Computed values

Crystal; Symmetry; Theory; Remark; Formation energy [eV atom⁻¹]
ordered Hf0.75Ti1.25N; Amm2; DFT-PBEsol; -; -1.43
ordered Sn0.25Ge0.625Si0.125; Pm; DFT (LDA); doubtful: it includes the strain energy of another functional's geometry; 0.07